First-principles data

PBE0-D3(BJ)//ωB97X-D3(BJ) gives the process SiH3(OCH2CF3)(g) + e⁻ → SiH2(OCH2CF3)(g) + H⁺(g) + 2e⁻ (remark: not checked against measurements) a thermochemical threshold energy at 0 K of 17.35 eV.
rev-vdW-DF2 predicts that solid C11H23PSi (SMILES C[Si](C)(C)P1C2CCCC1CCC2) (molecular solid crystallizing in P21/c, primitive cell containing 4 formula units) has a density of 1.200 g/cm³ and a lattice constant along the unique axis of 9.382 Å.
RPBE//r2SCAN+rVV10 gives the etch step (*N)3Si(NH2) + HF(g) → (*N)2SiF(NH2) + *NH (HF breaking the Si-N back bond) on amorphous Si3N4 with 4.3 NH2 and 4.3 NH per nm² (at the Si that starts bonded to N at 1.72, N at 1.75, N at 1.77 and N at 1.77 Å, whose 1.77 Å bond breaks, 1.16 nm² cell) (remark: not checked against measurements; its edge-sharing tetrahedra may be unusually reactive; one patch of a glass that a learned potential made; one site of one small amorphous model; the surface is metastable, as it has a lower form) a reaction energy (from the separated reactants to the product) of -0.61 eV.
LC-ωPBE-D3(BJ)/SMD//B3LYP-D4 predicts that the reaction of HF with Si(SiH3)(OSiH3)3 in water to give SiF(SiH3)(OSiH3)2 and SiH3(OH) (purely implicit solvation in pure water, undissociated molecules at 1 M) (remark: checked against only a few measurements; the continuum hydrates HF too weakly) has a Gibbs energy of reaction at 25 °C of -22.3 kJ/mol.